Formula & Symmetry & Theory & Mean local plus induced spin moment per Ni atom [Bohr magnetons] \\
\hline
K$_{2}$Ni$_{2}$TeO$_{6}$ & C2/m & r2SCAN+U & 2 \\